DFT results

formula & symmetry & system & method & remark & result \\
\hline
Ta$_{3}$S$_{4}$(0001) surface & No. 176 & film 5.0 angstroms in thickness & N12 & doubtful: it includes the strain energy of another functional's geometry & surface energy σ 1.07 J/m² \\
Hf$_{2}$ZnC & No. 166 & - & PET-MAD-S 1.6 (machine-learned potential) & without LO-TO splitting & highest Γ-point phonon frequency 588 cm⁻¹ \\
RuB & P-6m2 & Pb substituting for Ru, 1 in 18 & LDA & - & density of states within about 0.4 eV of the Fermi energy 0.338 states/eV per atom \\
Hf$_{4}$VGa$_{3}$(101) surface & No. 140 & film 11.6 angstroms in thickness & HSE & - & computed electronic band gap 0.00 eV \\
WTiO$_{4}$(100) surface & No. 18 & film 9.3 angstroms in thickness & GGA-PBEsol & - & E$_{vac}$ − E$_{VBM}$ 5.22 eV \\
Lu2Sc2InN5 & C2 & - & HSE & - & average nearest-neighbor distance around Lu (CN = 6) 2.340 Å \\
Mg2Sc3Hf & P4/mmm & - & r²SCAN & - & density of states within about 0.4 eV of the Fermi energy 0.983 states/eV per atom \\
Ni$_{6}$AuZn$_{5}$(001) surface & No. 10 & film 12.5 angstroms in thickness & r²SCAN & doubtful: the cells may differ in a second way, such as a distortion that only some of them made, so their differences needn't come from the stated change & surface energy σ 1.72 J/m² \\
NiO2 & P63mc & sheet, 4 layers & r²SCAN+rVV10 & - & electron effective mass 0.80 m_0 \\
Sc2Ge2Se5 & Cm & (010) surface, 5.5 Å film & HISS & doubtful: it includes the strain energy of another functional's geometry & surface energy σ 0.17 J/m² \\
ordered W$_{0.625}$Mo$_{0.375}$ & No. 123 & - & r²SCAN & doubtful & density of states within about 0.2 eV of the Fermi energy 0.428 states/eV per atom \\
Fe$_{6}$PdNi$_{5}$ & No. 65 & neutral interstitial O, cell size N$_{atoms}$ = 36 & GAM & - & density of states within about 0.4 eV of the Fermi energy 0.782 states/eV per atom; electron spin polarization in an energy window around E$_{F}$ -63.58 %; maximum site-projected spin moment 2.930 μ_B \\
Hf$_{2}$CrIn & No. 123 & - & HSE & doubtful: it includes the strain energy of another functional's geometry & enthalpy of formation 0.11 eV per atom \\
Pd$_{3}$Ag$_{2}$Sn(010) surface & No. 65 & film 12.3 angstroms in thickness & r²SCAN+SOC & - & E$_{vac}$ − E$_{F}$ 4.37 eV \\
ordered Sn$_{0.25}$Ge$_{0.5}$Si$_{0.25}$C & No. 82 & - & GGA-PBEsol & - & optical transition energy (median) 6.091 eV; enthalpy of mixing ΔH$_{mix}$ from the I$\bar{4}$ end members SnGe$_{6}$Si and SnC$_{6}$Si -146.1 meV atom⁻¹ \\
Ga$_{3}$Al$_{2}$NP$_{4}$ & No. 8 & - & SevenNet-0 (machine-learned potential) & - & Voigt–Reuss–Hill shear modulus 31.77 GPa; isotropic Young's modulus in the Voigt–Reuss–Hill (VRH) scheme 83.79 GPa; VRH Poisson's ratio 0.319; Vickers hardness predicted by an empirical model 4.797 GPa; longitudinal wave velocity of the polycrystalline aggregate 5.825 km/s; transverse wave speed c$_{T}$ in a polycrystalline solid 3.004 km/s \\
ordered PdSi$_{0.5}$Ge$_{0.5}$Se$_{3}$ & No. 8 & - & r²SCANh & - & computed electronic band gap 1.65 eV \\
Sc$_{5}$BiSe$_{4}$ & No. 71 & neutral vacant Sc site (site 3 of 3), 30-atom cell, chemical potentials of the pure elements & SevenNet-0 (machine-learned potential) & - & energy of formation 0.55 eV \\
ordered In$_{0.125}$Ga$_{0.375}$Al$_{0.5}$Sb$_{0.875}$As$_{0.125}$ & No. 1 & - & r²SCAN & - & enthalpy of formation -0.26 eV per atom \\
CrRu5 & P-62m & - & r²SCAN & - & mean atomic volume 13.2 Å³ per atom \\
Y$_{2}$Pt$_{3}$AlGe$_{4}$ & No. 115 & - & optPBE-vdW & - & density of states within about 0.4 eV of the Fermi energy 0.290 states/eV per atom \\
ordered Cd$_{0.5}$Zn$_{1.5}$SnO$_{4}$ & No. 166 & - & HSE & - & computed widest DOS gap near the Fermi level E$_{F}$ 2.006 eV; computed electronic gap between occupied and empty levels 2.006 eV \\
Ta$_{5}$W$_{2}$VC$_{8}$ & No. 8 & neutral vacant C site (next to 3 Ta and 3 W), cell size N$_{atoms}$ = 48 & GGA-PBEsol & - & density of states within about 0.4 eV of the Fermi energy 0.382 states/eV per atom \\
Cs$_{2}$CdAsH(010) surface & No. 11 & film 4.5 angstroms in thickness & GGA-PBEsol & - & surface energy σ 0.26 J/m² \\